Calculated properties

| formula | case | method | remark | segregation energy from the film's middle (negative if favorable) [eV per La] |
|---|---|---|---|---|
| vacuum-separated HfO₂ (001) slab containing 6 cation layers and constructed from the monoclinic structure (space group P21/c) | p(2×1), clean surfaces, 1 substitutional La at Hf sites with 1 F at O sites per 53 Å² cell, dopants in the surface cation layer | r2SCAN on r2SCAN+rVV10 geometries | the same calculation in r2SCAN+rVV10 missed its lab check | -3.105 |
| isolated slab with 6 metal-atom layers built from bulk ferroelectric Pca21 Hf₀.₅Zr₀.₅O₂ in the (111) orientation | polar axis c, Hf and Zr in alternate planes, with 1 × (OH⁻ added on the positive face and H⁺ added on the negative face), doped with 1 La for Hf and 1 interstitial H per 45 Å² cell, dopants in the outermost cation layer at the polarization's positive face | LDA on r2SCAN+rVV10 geometries | the same calculation in r2SCAN+rVV10 missed its lab check | -2.563 |